Relaxed structures from a DFT study of a C vacancy near the interface of SiO2 on 4H-SiC(11-20)

They can include metastable forms and reference structures, such as a clean host or a free molecule. Learned potentials proposed many of the starting structures, and made any amorphous part.

A periodic cell (C79H4O57Si106, charge +4), relaxed in r2SCAN:
246
Lattice="10.6618 0 0 0 10.0772 0 0.455 0.5969 26.1351" pbc="T T T"
C 8.095 2.133 0.504
Si 2.806 0.2 0.592
C 2.816 2.108 0.569
C 4.537 7.098 0.645
Si 6.327 7.631 0.638
C 6.414 9.535 0.585
Si 8.113 0.239 0.689
Si 1.007 2.654 0.73
Si 6.317 2.741 0.734
Si 4.559 5.207 0.687
C 10.035 7.237 0.737
C 1.071 9.55 0.728
C 0.923 4.551 0.759
C 6.326 4.611 0.789
Si 9.904 5.364 0.758
Si 1.155 7.662 0.873
Si 5.435 0.172 2.135
Si 8.995 2.743 2.103
Si 0.102 0.187 2.229
C 0.113 2.069 2.24
C 5.451 2.058 2.24
Si 3.677 2.692 2.16
C 3.677 4.578 2.225
C 7.255 7.121 2.212
Si 3.71 7.732 2.226
Si 9.026 7.783 2.223
C 3.658 9.633 2.18
C 8.999 9.671 2.215
C 9.019 4.633 2.252
Si 1.891 5.177 2.266
Si 7.227 5.234 2.282
C 1.973 7.058 2.366
Si 2.789 0.19 3.729
Si 8.111 0.214 3.745
C 2.783 2.081 3.727
C 8.122 2.103 3.704
Si 6.36 7.746 3.749
C 6.337 9.631 3.706
Si 0.993 2.698 3.773
Si 6.328 2.7 3.762
C 1.003 4.58 3.803
C 6.337 4.587 3.801
Si 4.557 5.218 3.769
Si 9.886 5.228 3.793
C 4.591 7.115 3.77
C 9.894 7.128 3.777
Si 1.014 7.736 3.81
C 1.009 9.626 3.752
Si 0.113 0.189 5.295
Si 5.447 0.185 5.272
C 0.112 2.076 5.312
C 5.45 2.075 5.307
Si 3.665 2.705 5.279
Si 8.993 2.711 5.276
C 3.674 4.593 5.316
C 9 4.594 5.324
Si 1.893 5.22 5.328
Si 7.218 5.223 5.328
C 1.899 7.114 5.338
C 7.225 7.118 5.312
Si 3.676 7.744 5.295
Si 8.998 7.748 5.303
C 3.669 9.63 5.281
C 8.991 9.639 5.29
Si 2.775 0.192 6.815
Si 8.103 0.189 6.83
C 2.779 2.086 6.83
C 8.108 2.079 6.83
Si 0.995 2.707 6.849
Si 6.328 2.702 6.846
Si 0.995 7.747 6.842
Si 6.329 7.745 6.841
C 0.995 9.634 6.836
C 6.326 9.63 6.827
C 1.003 4.592 6.865
C 6.332 4.59 6.868
Si 4.557 5.226 6.857
Si 9.883 5.223 6.856
C 4.554 7.12 6.852
C 9.878 7.119 6.851
Si 10.755 0.194 8.363
C 5.44 2.077 8.398
C 10.767 2.082 8.396
Si 3.665 2.721 8.368
Si 8.989 2.7 8.377
C 3.674 4.607 8.412
C 8.995 4.585 8.394
Si 1.889 5.223 8.396
Si 7.219 5.215 8.4
C 1.878 7.118 8.381
C 7.199 7.111 8.402
Si 8.971 7.742 8.37
Si 3.65 7.753 8.366
C 3.656 9.64 8.367
C 8.982 9.628 8.375
Si 5.437 10.262 8.369
Si 2.743 0.24 9.863
C 2.768 2.123 9.909
C 8.102 2.066 9.929
Si 0.983 2.711 9.94
Si 6.328 2.689 9.938
C 1.007 4.59 9.941
Si 9.886 5.207 9.921
C 9.845 7.104 9.911
Si 6.319 7.739 9.938
Si 0.942 7.754 9.862
C 0.978 9.644 9.901
C 6.322 9.62 9.925
Si 8.099 10.251 9.914
C 6.335 4.581 9.954
Si 4.566 5.229 9.957
C 4.541 7.125 9.951
Si 3.494 7.861 11.305
C 1.8 7.107 11.377
C 3.625 9.712 11.395
Si 5.424 10.248 11.444
Si 10.758 10.259 11.445
C 5.441 2.062 11.504
C 10.76 2.074 11.509
Si 3.665 2.698 11.462
Si 8.991 2.672 11.467
C 3.713 4.636 11.546
C 9.019 4.563 11.47
Si 1.899 5.217 11.472
Si 7.245 5.165 11.483
C 7.204 7.067 11.5
Si 9.003 7.724 11.455
C 8.984 9.603 11.456
C 2.728 2.046 12.942
Si 0.993 7.726 12.942
C 8.092 2 13.022
C 1.067 4.598 13.039
Si 9.935 5.194 12.982
C 9.914 7.083 12.985
C 0.982 9.604 12.967
C 6.297 9.552 13.006
Si 8.113 10.19 13.006
Si 2.724 10.268 12.955
Si 6.347 2.623 13.062
Si 1 2.711 13.062
C 6.422 4.512 13.075
Si 4.657 4.995 13.142
Si 6.499 7.696 13.068
O 5.013 6.725 13.555
Si 3.641 7.739 13.603
C 2.103 7.134 14.384
C 3.766 9.403 14.414
Si 3.556 2.526 14.495
Si 8.993 2.685 14.478
C 9.066 4.572 14.521
C 9.037 9.527 14.51
Si 10.761 10.197 14.511
C 5.358 1.975 14.595
C 10.741 2.008 14.604
Si 7.327 5.228 14.577
Si 2.009 5.266 14.562
C 7.378 7.12 14.58
Si 9.153 7.675 14.557
Si 5.447 10.158 14.566
C 3.731 4.423 14.653
H 8.592 9.951 15.422
H 2.876 1.98 15.686
O 1.025 5.034 15.823
O 3.283 9.209 15.761
O 0.754 9.413 15.777
O 5.544 2.651 15.88
O 6.372 5.066 15.891
O 9.81 6.892 15.865
Si 1.914 8.279 15.906
O 6.134 9.367 15.879
O 8.47 2.3 15.992
O 0.357 2.404 16.004
Si 10.083 5.262 15.955
Si 4.995 4.212 16.066
Si 6.814 7.942 16.081
Si 9.707 2.755 16.988
O 9.65 4.383 17.245
O 1.736 7.503 17.289
O 4.375 4.58 17.479
O 7.194 7.473 17.522
O 9.68 1.996 18.366
Si 1.808 7.729 18.909
O 8.687 8.916 19.047
Si 4.616 4.239 19.052
O 3.388 8.007 19.122
Si 7.277 8.142 19.071
O 5.918 9.003 19.113
O 4.025 2.786 19.312
O 0.707 8.858 19.305
O 6.199 4.245 19.351
O 3.777 10.4 19.599
O 1.493 6.417 19.802
Si 4.456 8.985 19.83
Si 9.373 2.075 19.96
O 3.864 5.321 19.95
Si 9.963 9.199 20.044
Si 3.329 1.694 20.249
O 1.738 1.938 20.235
O 7.819 2.376 20.23
O 7.274 7.068 20.241
O 9.835 0.648 20.521
O 10.226 3.218 20.704
Si 6.923 3.636 20.678
Si 2.538 5.67 20.807
Si 1.042 2.951 21.288
O 1.835 4.351 21.389
O 7.772 4.811 21.373
O 9.817 8.355 21.403
O 4.655 8.588 21.377
O 5.805 3.214 21.743
Si 7.228 6.293 21.672
O 3.723 1.724 21.812
O 3.053 6.594 22.038
O 5.71 6.333 22.239
Si 4.45 7.342 22.389
Si 5.005 2.173 22.661
O 1.022 2.285 22.776
O 8.191 6.954 22.79
Si 9.047 8.322 22.815
O 5.916 0.89 22.971
O 8.04 9.551 23.114
Si 7.219 0.636 23.88
O 8.086 2.011 23.918
O 4.422 7.917 23.899
O 4.54 2.878 24.034
O 10.041 3.784 24.029
O 10.185 8.274 23.975
Si 0.856 3.136 24.131
O 2.217 4.031 24.331
O 7.578 4.558 24.419
Si 8.642 3.307 24.704
Si 3.639 3.68 25.083
Si 3.959 8.374 25.354
Si 10.289 8.972 25.403
O 6.493 10.431 25.351
O 4.311 5.109 25.509
Si 7.76 5.807 25.467
O 7.444 7.435 25.454
O 3.862 10.015 25.47
O 9.173 10.136 25.518
O 0.753 2.454 25.613
O 0.974 9.974 25.557
H 6 2.863 25.72
O 9.369 5.67 25.658
O 2.462 7.776 25.692
H 1.903 5.541 26.019

A periodic cell (C79H4O57Si106, net moment 2 μB), relaxed in r2SCAN:
246
Lattice="10.6618 0 0 0 10.0772 0 0.455 0.5969 26.1351" pbc="T T T"
C 8.102 2.123 0.518
Si 2.8 0.164 0.615
C 2.821 2.087 0.585
C 6.417 9.527 0.608
Si 8.117 0.22 0.705
Si 4.569 5.197 0.717
C 4.547 7.087 0.657
C 10.043 7.232 0.734
Si 6.339 7.632 0.659
C 1.08 9.524 0.749
Si 1.017 2.645 0.767
Si 6.328 2.733 0.765
C 0.93 4.541 0.776
C 6.334 4.605 0.813
Si 9.917 5.363 0.781
Si 1.168 7.68 0.883
Si 9.017 2.741 2.133
Si 0.121 0.183 2.218
Si 5.444 0.161 2.155
Si 3.694 2.68 2.184
C 3.681 4.564 2.24
C 7.264 7.119 2.221
Si 3.714 7.724 2.248
Si 9.041 7.782 2.229
C 3.67 9.628 2.191
C 9.01 9.67 2.223
C 5.459 2.05 2.256
C 0.116 2.067 2.26
C 9.023 4.632 2.266
Si 1.907 5.175 2.286
Si 7.244 5.235 2.306
C 1.976 7.045 2.368
Si 2.797 0.18 3.743
C 2.79 2.073 3.74
C 8.129 2.101 3.718
C 6.352 9.629 3.721
Si 8.123 0.208 3.754
Si 1.008 2.693 3.792
Si 6.347 2.695 3.782
C 1.012 4.575 3.817
C 6.344 4.585 3.813
Si 4.572 5.212 3.784
Si 9.905 5.226 3.805
C 4.605 7.112 3.778
C 9.908 7.128 3.782
Si 1.03 7.733 3.819
Si 6.373 7.745 3.765
C 1.023 9.622 3.759
Si 0.129 0.183 5.303
Si 5.46 0.181 5.282
C 0.124 2.074 5.324
C 5.459 2.075 5.316
Si 3.68 2.698 5.294
Si 9.012 2.708 5.291
C 3.682 4.589 5.323
C 9.012 4.595 5.332
Si 1.907 5.217 5.339
Si 7.235 5.223 5.338
C 1.914 7.113 5.345
C 7.244 7.119 5.315
Si 3.692 7.739 5.313
Si 9.016 7.748 5.316
C 3.684 9.627 5.289
C 9.008 9.639 5.297
Si 2.795 0.184 6.831
Si 8.123 0.189 6.839
C 2.792 2.08 6.838
C 8.121 2.083 6.838
C 1.016 9.632 6.844
C 6.347 9.632 6.831
Si 1.013 2.702 6.863
Si 6.344 2.703 6.858
C 1.016 4.59 6.873
C 6.346 4.592 6.872
Si 4.572 5.223 6.865
Si 9.902 5.225 6.865
C 4.575 7.118 6.857
C 9.903 7.122 6.857
Si 1.02 7.743 6.864
Si 6.35 7.744 6.85
C 5.456 2.082 8.4
C 10.783 2.082 8.405
Si 3.678 2.709 8.382
Si 9.008 2.706 8.388
C 3.684 4.598 8.409
C 9.011 4.595 8.397
Si 1.905 5.223 8.409
Si 7.235 5.226 8.406
C 1.906 7.119 8.395
C 7.232 7.121 8.394
Si 3.681 7.744 8.393
Si 9.007 7.747 8.39
C 3.683 9.632 8.371
C 9.009 9.635 8.38
Si 5.46 10.264 8.377
Si 10.786 10.267 8.384
C 2.784 2.092 9.911
C 8.118 2.082 9.932
Si 6.343 2.706 9.948
C 1.015 4.592 9.947
C 6.351 4.595 9.949
Si 9.9 5.226 9.932
C 4.581 7.114 9.947
C 9.892 7.121 9.927
Si 1.005 7.749 9.915
Si 6.353 7.749 9.936
C 1.013 9.64 9.918
C 6.349 9.636 9.919
Si 2.787 10.277 9.898
Si 8.126 10.264 9.924
Si 1.006 2.707 9.954
Si 4.577 5.221 9.959
C 1.889 7.112 11.424
Si 3.629 7.786 11.421
C 3.684 9.655 11.419
C 5.448 2.089 11.495
C 10.773 2.087 11.515
Si 3.669 2.694 11.46
Si 9.003 2.71 11.472
C 3.69 4.594 11.502
C 9.019 4.598 11.47
Si 1.916 5.221 11.483
Si 7.233 5.223 11.49
C 7.235 7.119 11.479
Si 9.036 7.749 11.484
C 9.018 9.635 11.458
Si 5.46 10.275 11.455
Si 10.792 10.265 11.468
C 2.741 2.021 12.928
C 8.095 2.076 13.009
C 1.078 4.609 13.05
C 6.353 4.601 13.05
Si 9.951 5.235 12.985
C 9.957 7.118 13.014
Si 1.081 7.73 12.996
Si 6.43 7.811 13.029
C 1.015 9.612 12.989
C 6.367 9.681 12.979
Si 2.781 10.217 12.967
Si 8.133 10.257 13.001
Si 1.025 2.719 13.069
Si 6.325 2.697 13.066
Si 4.533 5.117 13.127
Si 4.065 7.486 14.021
C 2.179 7.143 14.414
C 3.805 9.423 14.361
Si 3.556 2.512 14.487
Si 8.995 2.737 14.458
C 9.048 4.616 14.497
Si 7.295 5.301 14.521
C 7.317 7.158 14.535
C 9.033 9.571 14.492
Si 10.759 10.2 14.52
C 5.36 2.008 14.594
C 10.739 2.027 14.603
Si 2.005 5.297 14.597
Si 9.06 7.713 14.558
Si 5.483 10.194 14.56
C 3.688 4.388 14.669
H 8.542 9.955 15.395
H 2.866 1.919 15.649
O 4.79 7.163 15.556
O 3.227 9.354 15.69
O 0.97 5.074 15.83
O 0.719 9.4 15.799
O 6.185 9.424 15.832
O 5.474 2.642 15.917
O 6.438 4.961 15.868
Si 10.029 5.323 15.932
O 9.737 6.936 15.883
Si 1.947 8.319 15.863
O 8.458 2.346 15.975
O 0.349 2.433 16.013
Si 4.992 4.235 16.028
Si 6.266 7.774 15.954
Si 9.689 2.811 16.957
O 9.616 4.431 17.235
O 1.786 7.556 17.276
O 6.859 7.438 17.436
O 4.382 4.596 17.466
O 9.665 2.067 18.352
Si 1.775 7.733 18.88
Si 7.144 8.082 18.911
O 8.608 8.798 18.947
Si 4.591 4.241 19.018
O 3.341 7.996 19.211
O 5.873 9.06 19.161
O 4.027 2.774 19.3
O 0.632 8.825 19.276
O 6.162 4.265 19.367
O 3.691 10.395 19.628
O 1.446 6.407 19.765
Si 9.325 2.064 19.927
O 3.803 5.277 19.948
Si 4.418 9.001 19.859
Si 9.852 9.138 19.956
O 7.167 7.044 20.147
O 7.778 2.392 20.216
Si 3.308 1.716 20.253
O 1.719 1.978 20.251
O 9.723 0.596 20.416
Si 6.898 3.657 20.677
O 10.17 3.158 20.757
Si 2.485 5.678 20.785
Si 1.002 2.959 21.316
O 1.747 4.387 21.402
O 7.749 4.842 21.354
O 9.745 8.357 21.363
O 4.61 8.627 21.418
Si 7.168 6.326 21.598
O 3.72 1.756 21.812
O 5.804 3.233 21.767
O 3.008 6.609 22.011
O 5.653 6.33 22.185
Si 4.407 7.349 22.387
Si 5.001 2.189 22.677
O 8.105 7.002 22.73
O 1.028 2.286 22.799
Si 9.001 8.344 22.794
O 5.908 0.907 22.985
O 8.019 9.586 23.105
Si 7.208 0.653 23.913
O 8.079 2.028 23.925
O 4.403 7.882 23.91
O 4.531 2.885 24.046
O 10.044 3.773 24.043
O 10.138 8.278 23.955
Si 0.862 3.131 24.165
O 2.225 4.024 24.343
O 7.592 4.565 24.433
Si 8.645 3.307 24.74
Si 3.639 3.667 25.123
Si 3.96 8.354 25.377
Si 10.301 8.982 25.395
O 6.481 10.462 25.369
O 4.321 5.096 25.53
Si 7.767 5.799 25.502
O 7.448 7.424 25.464
O 0.966 9.96 25.521
O 3.871 9.994 25.478
O 9.147 10.117 25.518
O 0.757 2.457 25.639
H 6.014 2.884 25.738
O 9.377 5.655 25.677
O 2.47 7.748 25.703
H 1.912 5.535 26.041

A periodic cell (C79H4O57Si106, charge +2), relaxed in r2SCAN:
246
Lattice="10.6618 0 0 0 10.0772 0 0.455 0.5969 26.1351" pbc="T T T"
C 8.091 2.128 0.512
Si 2.791 0.176 0.612
C 2.811 2.096 0.578
C 6.407 9.531 0.604
Si 8.104 0.227 0.701
Si 4.557 5.203 0.707
C 4.537 7.093 0.654
C 10.037 7.239 0.74
Si 6.328 7.637 0.652
Si 1.007 2.653 0.757
Si 6.316 2.737 0.756
C 0.919 4.548 0.768
C 6.322 4.609 0.806
Si 9.908 5.37 0.772
C 1.075 9.534 0.753
Si 1.163 7.688 0.878
Si 5.431 0.166 2.145
Si 9.005 2.747 2.12
Si 0.108 0.191 2.21
C 5.446 2.054 2.25
Si 3.683 2.686 2.172
C 3.668 4.57 2.234
C 7.251 7.123 2.219
Si 3.701 7.73 2.24
Si 9.027 7.788 2.223
C 3.659 9.633 2.188
C 8.997 9.675 2.22
C 0.103 2.074 2.252
C 9.01 4.637 2.259
Si 1.895 5.18 2.274
Si 7.232 5.239 2.296
C 1.966 7.049 2.364
Si 2.78 0.186 3.73
Si 8.106 0.212 3.741
C 2.775 2.078 3.734
C 8.114 2.105 3.712
C 6.337 9.632 3.717
Si 0.993 2.699 3.778
Si 6.333 2.699 3.769
C 0.997 4.579 3.81
C 6.329 4.588 3.809
Si 4.558 5.217 3.772
Si 9.89 5.23 3.792
C 4.59 7.116 3.775
C 9.892 7.131 3.779
Si 1.012 7.738 3.804
Si 6.356 7.748 3.754
C 1.007 9.627 3.754
Si 0.108 0.187 5.284
Si 5.44 0.184 5.267
C 0.106 2.077 5.316
C 5.442 2.076 5.312
Si 3.665 2.703 5.278
Si 8.995 2.71 5.274
C 3.666 4.593 5.32
C 8.995 4.596 5.326
Si 1.891 5.222 5.322
Si 7.22 5.224 5.325
C 1.895 7.116 5.336
C 7.224 7.12 5.315
Si 3.67 7.744 5.295
Si 8.995 7.75 5.3
C 3.665 9.631 5.282
C 8.989 9.641 5.292
Si 2.771 0.19 6.808
Si 8.098 0.189 6.819
C 2.774 2.086 6.834
C 8.101 2.081 6.832
Si 0.994 2.706 6.843
Si 6.326 2.702 6.841
Si 4.556 5.229 6.85
Si 9.884 5.224 6.847
Si 0.994 7.747 6.837
Si 6.322 7.744 6.836
C 0.992 9.635 6.834
C 6.323 9.631 6.829
C 0.999 4.592 6.866
C 6.327 4.591 6.87
C 4.55 7.122 6.851
C 9.877 7.12 6.85
Si 10.754 0.192 8.354
C 5.436 2.078 8.399
C 10.763 2.083 8.396
Si 3.662 2.722 8.362
Si 8.988 2.699 8.368
C 3.672 4.608 8.412
C 8.993 4.585 8.393
Si 1.889 5.226 8.386
Si 7.218 5.217 8.391
C 1.876 7.121 8.377
C 7.194 7.112 8.399
Si 8.966 7.74 8.362
Si 3.649 7.752 8.365
C 3.653 9.641 8.363
C 8.979 9.628 8.372
Si 5.432 10.261 8.359
Si 2.746 0.241 9.857
C 2.766 2.127 9.907
C 8.1 2.064 9.929
Si 0.984 2.713 9.929
Si 6.326 2.687 9.93
C 1.007 4.591 9.94
Si 4.566 5.233 9.948
Si 9.886 5.21 9.909
C 4.54 7.127 9.948
C 9.839 7.105 9.903
Si 0.94 7.748 9.858
Si 6.314 7.737 9.928
C 0.977 9.644 9.896
C 6.321 9.618 9.924
Si 8.098 10.248 9.902
C 6.334 4.58 9.953
Si 3.502 7.852 11.326
C 1.792 7.111 11.364
Si 9.005 7.722 11.444
C 3.621 9.716 11.38
Si 5.416 10.244 11.433
Si 10.761 10.256 11.434
C 5.439 2.06 11.503
C 10.761 2.072 11.508
Si 3.663 2.698 11.454
Si 8.991 2.67 11.457
C 3.715 4.64 11.547
C 9.02 4.561 11.466
Si 1.899 5.226 11.461
Si 7.245 5.163 11.473
C 7.204 7.063 11.5
C 8.985 9.601 11.453
C 2.729 2.042 12.94
Si 1.004 7.722 12.928
Si 2.734 10.259 12.943
C 8.092 1.996 13.02
C 1.071 4.596 13.035
Si 9.939 5.193 12.971
C 9.92 7.081 12.981
C 6.297 9.547 13.003
C 0.986 9.602 12.963
Si 8.111 10.186 12.995
Si 6.346 2.619 13.054
Si 1.002 2.709 13.053
C 6.426 4.506 13.073
Si 4.661 4.997 13.137
Si 6.498 7.689 13.064
O 5.037 6.706 13.599
Si 3.661 7.729 13.586
C 2.115 7.133 14.38
C 3.771 9.389 14.41
Si 3.557 2.521 14.487
Si 8.995 2.68 14.468
C 9.07 4.569 14.515
Si 9.161 7.674 14.546
C 9.039 9.526 14.503
Si 10.764 10.191 14.5
C 5.359 1.97 14.589
C 10.742 2.004 14.598
C 3.734 4.417 14.649
Si 7.331 5.224 14.568
Si 2.013 5.268 14.55
C 7.39 7.117 14.577
Si 5.442 10.152 14.556
H 8.596 9.949 15.415
H 2.882 1.98 15.682
O 1.031 5.032 15.817
O 3.275 9.223 15.766
O 0.745 9.402 15.773
O 5.546 2.646 15.879
O 6.378 5.061 15.889
Si 10.089 5.26 15.94
O 9.814 6.889 15.861
Si 1.921 8.28 15.893
O 6.14 9.368 15.876
O 8.471 2.302 15.988
O 0.358 2.4 16.004
Si 4.998 4.207 16.054
Si 6.822 7.943 16.067
Si 9.708 2.759 16.979
O 9.656 4.387 17.238
O 1.732 7.508 17.284
O 4.381 4.573 17.473
O 7.193 7.482 17.517
O 9.671 2.008 18.363
Si 1.797 7.732 18.901
Si 4.616 4.24 19.047
O 3.374 8.023 19.126
Si 7.267 8.143 19.067
O 8.672 8.927 19.054
O 5.907 9.002 19.111
O 4.008 2.798 19.321
O 6.198 4.235 19.348
O 0.688 8.852 19.304
O 3.782 10.412 19.6
O 1.492 6.415 19.791
Si 4.448 8.991 19.837
O 3.869 5.337 19.933
Si 9.376 2.086 19.959
Si 9.951 9.202 20.054
O 7.822 2.383 20.236
O 7.265 7.062 20.228
Si 3.329 1.699 20.266
O 1.736 1.932 20.251
O 9.84 0.657 20.512
O 10.234 3.228 20.698
Si 6.916 3.637 20.686
Si 2.543 5.675 20.799
Si 1.043 2.953 21.303
O 1.849 4.349 21.37
O 7.763 4.819 21.369
O 9.805 8.367 21.411
O 4.647 8.594 21.379
O 5.79 3.216 21.737
Si 7.22 6.301 21.672
O 3.729 1.722 21.822
O 3.05 6.604 22.025
O 5.698 6.339 22.224
Si 4.442 7.352 22.403
Si 5.008 2.176 22.684
O 1.019 2.296 22.786
O 8.182 6.967 22.776
Si 9.037 8.338 22.836
O 5.927 0.901 22.974
O 8.023 9.563 23.107
Si 7.22 0.645 23.914
O 8.086 2.023 23.915
O 4.415 7.921 23.904
O 4.536 2.892 24.037
O 10.036 3.78 24.031
O 10.173 8.281 23.981
Si 0.853 3.138 24.158
O 2.221 4.024 24.329
O 7.582 4.565 24.427
Si 8.64 3.309 24.733
Si 3.634 3.672 25.113
Si 3.954 8.371 25.376
Si 10.302 8.996 25.413
O 6.477 10.464 25.364
O 4.31 5.104 25.521
Si 7.757 5.802 25.495
O 7.437 7.428 25.46
O 0.961 9.976 25.53
O 3.866 10.01 25.476
O 9.136 10.122 25.515
O 0.745 2.464 25.631
H 6.001 2.883 25.733
O 9.367 5.66 25.671
O 2.465 7.762 25.696
H 1.902 5.542 26.032

A periodic cell (C79H4O57Si106, charge +1, net moment 1 μB), relaxed in r2SCAN:
246
Lattice="10.6618 0 0 0 10.0772 0 0.455 0.5969 26.1351" pbc="T T T"
C 8.09 2.128 0.517
Si 2.79 0.174 0.614
C 2.81 2.095 0.581
C 6.405 9.531 0.608
Si 8.103 0.227 0.707
Si 4.556 5.203 0.713
C 4.535 7.093 0.657
C 10.036 7.239 0.745
Si 6.327 7.637 0.657
Si 1.005 2.651 0.758
Si 6.315 2.738 0.759
C 0.917 4.547 0.772
C 6.321 4.609 0.81
Si 9.905 5.37 0.778
C 1.074 9.533 0.756
Si 1.163 7.687 0.881
Si 9.002 2.746 2.127
Si 0.107 0.19 2.215
Si 5.429 0.166 2.15
Si 3.68 2.685 2.177
C 3.666 4.569 2.237
C 7.249 7.122 2.222
Si 3.7 7.729 2.245
Si 9.026 7.787 2.229
C 3.656 9.633 2.191
C 8.995 9.674 2.224
C 0.101 2.073 2.253
C 5.443 2.054 2.252
C 9.008 4.636 2.263
Si 1.893 5.179 2.28
Si 7.23 5.238 2.301
C 1.964 7.048 2.367
Si 2.777 0.185 3.735
Si 8.104 0.211 3.748
C 2.772 2.077 3.736
C 8.111 2.104 3.715
C 6.334 9.631 3.72
Si 0.99 2.697 3.783
Si 6.329 2.698 3.774
C 0.994 4.578 3.813
C 6.326 4.588 3.811
Si 4.555 5.216 3.778
Si 9.887 5.229 3.799
C 4.587 7.115 3.778
C 9.889 7.13 3.783
Si 1.01 7.736 3.811
Si 6.354 7.748 3.76
C 1.004 9.626 3.757
Si 0.105 0.185 5.292
Si 5.437 0.182 5.273
C 0.103 2.075 5.318
C 5.438 2.075 5.313
Si 3.661 2.702 5.284
Si 8.991 2.708 5.282
C 3.663 4.592 5.322
C 8.992 4.594 5.329
Si 1.887 5.22 5.33
Si 7.216 5.223 5.332
C 1.891 7.115 5.339
C 7.221 7.119 5.317
Si 3.667 7.742 5.303
Si 8.992 7.749 5.308
C 3.661 9.63 5.284
C 8.985 9.64 5.295
Si 2.768 0.188 6.816
Si 8.094 0.186 6.827
C 2.77 2.085 6.834
C 8.097 2.079 6.834
Si 6.322 2.7 6.849
Si 0.99 7.745 6.846
Si 6.318 7.742 6.844
C 0.988 9.634 6.836
C 6.319 9.63 6.829
Si 0.99 2.704 6.85
C 0.995 4.591 6.869
C 6.324 4.59 6.871
Si 4.552 5.227 6.857
Si 9.88 5.222 6.855
C 4.546 7.121 6.854
C 9.873 7.119 6.854
C 5.431 2.076 8.399
C 10.758 2.081 8.397
Si 3.657 2.721 8.368
Si 8.983 2.697 8.376
C 3.668 4.607 8.413
C 8.989 4.584 8.394
Si 1.884 5.225 8.395
Si 7.213 5.215 8.398
C 1.872 7.119 8.382
C 7.189 7.111 8.4
Si 3.646 7.749 8.378
Si 8.962 7.738 8.372
C 3.648 9.639 8.364
C 8.974 9.627 8.373
Si 5.428 10.258 8.367
Si 10.749 10.267 8.363
Si 2.74 0.239 9.863
C 2.759 2.125 9.904
C 8.095 2.063 9.929
Si 0.979 2.711 9.938
Si 6.32 2.685 9.939
C 1.002 4.589 9.941
Si 9.882 5.209 9.918
C 9.835 7.104 9.906
Si 0.935 7.746 9.87
Si 6.311 7.734 9.94
C 0.972 9.642 9.899
C 6.316 9.617 9.921
Si 8.093 10.245 9.912
C 6.33 4.577 9.951
Si 4.561 5.232 9.957
C 4.533 7.127 9.956
Si 3.49 7.857 11.345
C 1.782 7.109 11.373
C 3.614 9.718 11.377
Si 5.413 10.237 11.443
Si 10.756 10.252 11.446
C 5.434 2.055 11.502
C 10.756 2.071 11.509
Si 3.657 2.693 11.457
Si 8.986 2.668 11.466
C 3.708 4.631 11.542
C 9.018 4.56 11.467
Si 1.896 5.224 11.469
Si 7.242 5.163 11.478
C 7.202 7.062 11.493
Si 9.002 7.717 11.46
C 8.981 9.599 11.452
C 2.723 2.04 12.937
Si 0.987 7.719 12.946
C 8.087 1.992 13.017
C 1.069 4.596 13.037
Si 9.936 5.202 12.979
C 9.904 7.086 13.001
C 6.288 9.54 12.991
C 0.982 9.601 12.971
Si 8.1 10.176 13.003
Si 2.734 10.255 12.951
Si 6.342 2.618 13.06
Si 0.998 2.708 13.061
C 6.424 4.497 13.062
Si 4.662 4.994 13.132
Si 6.511 7.676 13.08
O 5.018 6.686 13.541
Si 3.666 7.73 13.609
C 2.113 7.134 14.388
C 3.773 9.398 14.413
Si 3.558 2.517 14.484
Si 8.988 2.682 14.468
C 9.07 4.566 14.509
C 9.022 9.526 14.5
Si 10.739 10.182 14.508
C 5.349 1.961 14.582
C 10.734 1.998 14.6
C 3.735 4.415 14.646
Si 7.332 5.243 14.554
Si 2.014 5.27 14.558
C 7.351 7.111 14.593
Si 9.086 7.674 14.584
Si 5.466 10.14 14.582
H 8.535 9.916 15.403
H 2.865 1.978 15.668
O 1.026 5.025 15.819
O 3.245 9.265 15.756
O 0.724 9.397 15.782
O 5.497 2.615 15.894
O 6.423 4.975 15.884
Si 10.08 5.268 15.936
O 9.817 6.888 15.861
Si 1.915 8.291 15.893
O 6.211 9.423 15.855
O 8.462 2.31 15.989
O 0.351 2.392 16.007
Si 5.007 4.197 16.046
Si 6.398 7.787 16.112
Si 9.7 2.764 16.974
O 9.657 4.389 17.237
O 1.745 7.527 17.294
O 4.395 4.573 17.468
O 7.229 7.513 17.483
O 9.669 2.021 18.366
Si 1.809 7.75 18.905
Si 4.626 4.251 19.037
Si 7.29 8.139 18.993
O 8.689 8.949 19.066
O 5.928 9.009 19.124
O 3.383 8.029 19.152
O 4.018 2.811 19.326
O 0.709 8.872 19.322
O 6.204 4.243 19.36
O 3.799 10.421 19.6
O 1.496 6.429 19.795
Si 4.474 9.001 19.833
O 3.874 5.343 19.928
Si 9.382 2.095 19.959
Si 9.959 9.219 20.051
O 7.292 7.076 20.196
Si 3.341 1.707 20.26
O 1.748 1.941 20.253
O 7.832 2.393 20.256
O 9.856 0.675 20.523
O 10.243 3.24 20.697
Si 6.926 3.651 20.693
Si 2.551 5.687 20.792
Si 1.052 2.966 21.296
O 1.857 4.363 21.374
O 7.774 4.836 21.369
O 9.83 8.39 21.421
O 4.647 8.624 21.391
Si 7.233 6.329 21.633
O 3.739 1.737 21.82
O 5.811 3.232 21.76
O 3.063 6.611 22.023
O 5.712 6.362 22.199
Si 4.454 7.367 22.392
Si 5.015 2.187 22.683
O 1.024 2.307 22.783
O 8.183 6.983 22.761
Si 9.043 8.347 22.828
O 5.928 0.907 22.982
O 8.032 9.572 23.115
Si 7.222 0.649 23.916
O 8.088 2.026 23.924
O 4.423 7.913 23.908
O 4.534 2.89 24.044
O 10.038 3.784 24.038
O 10.168 8.279 23.989
Si 0.855 3.143 24.156
O 2.221 4.03 24.336
O 7.582 4.565 24.433
Si 8.642 3.311 24.738
Si 3.634 3.673 25.116
Si 3.955 8.368 25.374
Si 10.299 8.995 25.417
O 6.479 10.466 25.367
O 4.311 5.103 25.526
Si 7.755 5.804 25.498
O 7.435 7.429 25.464
O 0.96 9.973 25.533
O 3.865 10.007 25.479
O 9.138 10.123 25.523
O 0.748 2.464 25.629
H 6.001 2.885 25.735
O 9.365 5.663 25.676
O 2.465 7.761 25.698
H 1.899 5.541 26.036
